Calculated properties

transition-state theory on ωB97M-V//r2SCAN+rVV10 predicts that the reaction N-H* + Ru(tmm)(CO)3 → N-Ru(CO)3(tmm·H)* (Ru(tmm)(CO)3 = tricarbonyl(trimethylenemethane)ruthenium) at a full inhibitor layer of CF3COOH (bound by CF3COOH + NH2* → C2O2F3* + NH3; 3.4 per nm²) on amorphous Si<sub>3</sub>N<sub>4</sub> film surface with NH<sub>2</sub> and NH site densities of 4.3 and 4.3 nm⁻², respectively (1.16 nm² supercell, gas pressure 10 Pa) (remark: not checked against measurements; from a constrained structure, not a true saddle; its edge-sharing tetrahedra may be unusually reactive; one patch of a glass that a learned potential made; the slab has a lower form; the true top may be higher; with estimated vibrations) has a log10 of the rate constant of the reaction from the adsorbed state in s⁻¹ (250 °C) of -8.8.
ωB97M-V/C-PCM//B3LYP-D4 predicts that Si–Ge bond cleavage in SiH(GeH<sub>3</sub>)(SiH<sub>3</sub>)-GeH<sub>3</sub> (a cluster model of SiGe) by HF<sub>2</sub>⁻ in aqueous solution (associative alternative to the lowest reaction path identified, at 1 M etchant with 3 more explicit waters) (remark: this method missed its lab check; ωB97M-V's barriers for Ge and SiGe are far above those from measured etch rates) has a Gibbs energy barrier at 25 °C (largest rise from the reactants or any minimum reached first) of 108.2 kJ/mol.
r2SCAN predicts that a Ga atom (bonded to 4 O; 3.26 Å from the defect) at an O vacancy holding one H (charge -1; as H on metal; the missing O was bonded to 2 In and 1 Ga; nearest metals Ga at 1.6 Å, In at 2.3 Å, Ga at 3.3 Å, In at 3.6 Å and In at 3.7 Å) in a-InGaZnO<sub>4</sub> (low density, 4.75 g/cc) (remark: not checked against measurements; a learned potential made the glass; metals trap two of the electrons, and in HSE06 such forms are almost never as stable as charge +1; without the cell's charged background, about 0.2 eV higher per unit of positive charge; with the core hole its sign may differ) has an initial-state Ga 1s binding-energy shift (relative to its element's mean in the defect-free film) of -0.40 eV and an initial-state Ga 1s binding-energy shift (relative to the same atom without the defect) of -0.22 eV.
RPBE gives an isolated Co adatom on Co(0001) with 0.25 ML of Au substituted into the surface layer (remark: not checked against measurements; the added element's arrangement is assumed) a hopping diffusion barrier in the easiest direction of 0.688 eV.
rev-vdW-DF2 gives the AsH<sub>3</sub>/NiSi(010) adsorption system, bare substrate, Pnma axes with b < a and b < c (adsorbed as the whole molecule, 0.89 per square nanometre) (remark: may include a relaxation of the slab itself; the thin slab distorts; the surface is metastable, as it has a lower form; at best metastable, as a reacted form is lower in r2SCAN+rVV10) a shortest bond from adsorbate As to surface Ni of 2.35 Å.
ωB97M(2)//PBE0-D3(BJ) gives the gas-phase reaction Zn(acac)2(AsH3) → Zn(acac)2 + AsH3 (acac: acetylacetonato) (remark: not checked against measurements; a ligand is only loosely held) a bond dissociation enthalpy at 298 K of 11.8 kJ/mol.
HSE06 ΔSCF on r2SCAN geometries gives a metal with a share of the trapped electrons at interstitial H (charge -1; with two electrons trapped on metals) in amorphous In-Ga-Zn-O (In:Ga:Zn = 4:2:3) (remark: not checked against measurements; a learned potential made the glass; some sites include a lasting rearrangement of the glass; most sites are probably less stable than at charge +1) a scatter (1σ) of the core-level Ga 2p binding-energy shift (over 4 sites where that is Ga) of 0.19 eV.
LDA gives wurtzite Al<sub>0.67</sub>Sc<sub>0.33</sub>N with Ca on 2.08% of the cation sites and O on 2.08% of the anion sites (cell relaxed to zero stress, single Al<sub>31</sub>Sc<sub>16</sub>CaN<sub>47</sub>O SQS, all units switched together via the layered hexagonal phase) (remark: not checked against measurements) a switching barrier of 51.0 meV per formula unit, an energy of the reversed state relative to the start, with the dopants left in place of 6.7 meV per formula unit and a spontaneous polarization (half the charge switched along c) of 104.7 μC/cm².
scalar-relativistic r2SCAN predicts that an isolated pair of neutral Sb and Ta atoms (lowest electronic state found, relative to the separate atoms) (remark: not checked against measurements) has an interaction energy (0.4 Å apart) of 8181.2 eV, an interaction energy (0.45 Å apart) of 5636.8 eV, an interaction energy (0.5 Å apart) of 4005.8 eV, an interaction energy (0.6 Å apart) of 2177.7 eV, an interaction energy (0.7 Å apart) of 1245.1 eV and an interaction energy (0.8 Å apart) of 732.3 eV.
PBEsol on HSE06 geometries predicts that a N interstitial defect (N<sub>i</sub>) in α-aluminum(III) oxide (R-3c) (charge +1, spin 1, about C1 symmetry, nucleus: O with 4 Al at 1.84 to 2.01 Å, 2.57 Å from the atom with the most spin) (remark: a lower, rearranged state exists; the ground state is unsure) has an isotropic ¹⁷O hyperfine coupling a of -6.21 MHz, an axial ¹⁷O hyperfine coupling b (A∥ = a + 2b) of -3.89 MHz, a quadrupole coupling eQVzz/h of ¹⁷O of 2.38 MHz and a net spin on the atom (in its Voronoi cell) of 0.044 electrons.
r2SCAN+rVV10 gives Mo substituting for Si at the coincidence interface of tetragonal MoSi2(110) with two sheets of graphene (1 antisite/0.71 nm², 4:13 surface cells, 13.9° twist, 2.1% and 1.8% graphene strain) (remark: the same calculation in r2SCAN missed its lab check; an idealized interface, with no sites tried inside the graphene; may not be fully relaxed) a Rice-Wang change in the work of separation per antisite atom (negative if embrittling) (antisite atom on the graphene fracture surface) of 6.82 eV and a change in the work of separation per area (antisite atom on the graphene fracture surface) of 1.55 J/m².
HSE06-D3(BJ)//r2SCAN+rVV10 gives the etch step (*Si)3Si• + CH3Cl(g) → (*Si)3SiCl + CH3(g) (the dangling bond taking Cl from CH3Cl) on H-Si(111) surface with each top Si atom singly terminated (1.15 nm² surface cell) (remark: not checked against measurements) an adsorption energy before reaction (negative if bound) of -0.26 eV, a reaction energy (from the separated reactants to the separated products) of -0.50 eV, a reaction energy (from the separated reactants to the adsorbed products, before desorption) of -0.55 eV and a desorption energy of the gaseous product of 0.05 eV.